Relaxed structures from a DFT study of Sr on Hf's site next to Y on Zr's site in HfZrO4 (Pc); polar orthorhombic phase, Hf and Zr in alternate (001) planes

They can include metastable forms, forms that only their symmetry keeps from distorting, and reference structures, such as a clean host or a free molecule. Many lattices were held, and may come from another functional. Learned potentials proposed many of the starting structures, and made any amorphous part.

A supercell with the defect (23 Hf, 96 O, 1 Sr, 1 Y and 23 Zr atoms, charge -1), relaxed in r2SCAN:
144
Lattice="-5.2731 -10.1022 5.0861 -5.25 5.0511 -10.1482 5.2808 -5.0511 -10.1641" pbc="T T T"
Zr -0.141 -1.168 -17.763
O -1.371 -4.864 -16.482
O -1.336 0.228 -16.481
O -0.715 -2.163 -15.952
O -3.305 -2.887 -15.896
Hf -2.423 -6.221 -15.235
Hf 0.165 -3.822 -15.235
Hf -2.475 -1.116 -15.231
O -3.807 -5.26 -13.969
O -1.213 -4.847 -13.976
O -1.191 0.203 -13.979
O 1.325 -5.114 -13.878
O -3.806 -0.213 -13.894
O -4.527 -7.943 -13.406
O -1.875 -7.243 -13.433
O -4.565 -2.895 -13.402
O 0.722 -2.815 -13.446
O -1.915 -2.167 -13.411
Zr -2.759 -8.935 -12.681
Zr -5.39 -6.237 -12.695
Zr -0.181 -6.195 -12.681
Zr -2.782 -3.848 -12.706
Zr 2.511 -3.804 -12.669
Zr -0.148 -1.153 -12.702
Zr -2.788 1.186 -12.666
O -4.005 -10.311 -11.407
O -1.38 -9.94 -11.398
O -4 -5.243 -11.425
O 1.255 -5.249 -11.42
O -1.389 -4.868 -11.438
O 3.87 -4.841 -11.371
O -4.027 -0.199 -11.365
O -1.376 0.186 -11.417
O -3.326 -7.929 -10.88
O -0.704 -7.275 -10.926
O -3.343 -2.861 -10.87
O 1.936 -2.841 -10.87
O -5.977 -2.185 -10.856
O -0.689 -2.179 -10.852
O -5.921 -7.203 -10.845
O -3.287 2.144 -10.71
Hf -2.447 -11.282 -10.155
Hf -5.076 -8.926 -10.16
Hf -2.439 -6.239 -10.172
Hf 2.817 -6.232 -10.153
Hf -5.072 -3.876 -10.178
Hf 0.201 -3.898 -10.174
Hf 0.197 -8.921 -10.133
Hf -2.439 -1.171 -10.147
Hf -5.07 1.179 -10.143
O -3.819 -10.272 -8.91
O -1.183 -9.924 -8.905
O -3.853 -5.282 -8.928
O 1.429 -5.312 -8.932
O -1.199 -4.904 -8.949
O 4.076 -4.867 -8.884
O -6.468 -4.825 -8.88
O -6.452 0.201 -8.861
O -1.275 0.3 -8.917
O -3.852 -0.22 -8.847
O -1.913 -7.258 -8.399
O -7.188 -7.224 -8.367
O 0.72 -3.048 -8.387
O -1.946 -2.229 -8.413
O -1.923 -12.225 -8.33
O 0.702 -7.954 -8.325
O -4.564 -7.945 -8.337
O 3.338 -7.222 -8.331
O -4.595 -2.906 -8.345
O -7.206 -2.148 -8.308
O -4.561 2.136 -8.278
Y -0.009 -1.165 -7.783
Zr -2.792 -3.907 -7.709
Zr -0.126 -11.26 -7.617
Zr -2.773 -8.914 -7.629
Zr 2.495 -8.907 -7.595
Zr -5.435 -6.253 -7.641
Zr -0.125 -6.208 -7.596
Zr -8.027 -3.864 -7.583
Zr 2.48 -3.89 -7.634
Zr -5.403 -1.188 -7.607
Zr -2.828 1.183 -7.625
O -4.021 -10.293 -6.357
O -4.085 -5.275 -6.353
O 1.347 -5.329 -6.402
O -1.519 -4.977 -6.448
O 1.252 -10.3 -6.333
O -1.371 -9.898 -6.349
O -9.281 -5.23 -6.28
O -6.676 -4.869 -6.32
O -4.041 -0.209 -6.269
O -1.302 0.089 -6.22
O 1.974 -2.676 -6.002
O -3.288 -2.961 -5.853
O -0.688 -12.296 -5.819
O -3.358 -7.906 -5.823
O -5.992 -7.236 -5.786
O -0.711 -7.248 -5.778
O -8.595 -2.862 -5.755
O -5.957 -2.207 -5.795
O -1.069 -1.326 -5.812
O -3.343 2.166 -5.781
Hf 0.185 -13.969 -5.054
Hf -2.404 -11.261 -5.097
Hf -5.084 -8.916 -5.103
Hf 0.195 -8.919 -5.076
Hf -2.467 -6.233 -5.088
Hf -5.098 -3.934 -5.126
Sr 0.01 -3.63 -5.093
Hf -7.719 -6.235 -5.04
Hf -2.86 -1.358 -4.751
O -3.743 -10.199 -3.891
O -1.163 -9.923 -3.819
O -9.103 -5.249 -3.781
O -3.906 -5.232 -3.814
O -6.455 -4.838 -3.791
O -1.351 -4.957 -3.732
O -1.294 0.224 -3.745
O -4.36 -2.661 -3.503
O -1.898 -12.279 -3.323
O -4.579 -7.93 -3.274
O -1.932 -7.261 -3.28
O -1.817 -2.275 -3.264
O -7.233 -7.179 -3.194
O 0.764 -2.811 -2.943
Zr -0.146 -6.21 -2.558
Zr -2.763 -8.903 -2.521
Zr -5.431 -6.268 -2.519
Zr -2.785 -3.958 -2.524
Zr -0.158 -1.126 -2.471
O -1.361 -9.887 -1.271
O -4.046 -5.232 -1.252
O -3.969 -10.187 -1.215
O -1.391 -4.84 -1.222
O -3.369 -7.849 -0.683
O -6.023 -7.334 -0.724
O -3.361 -2.856 -0.741
O -0.703 -2.158 -0.63
Hf -2.436 -11.241 -0.024
Hf -2.434 -6.214 0.026
Hf -5.046 -8.936 0.079
O -3.853 -10.302 1.304
O -3.834 -5.236 1.272
O -4.569 -7.937 1.859
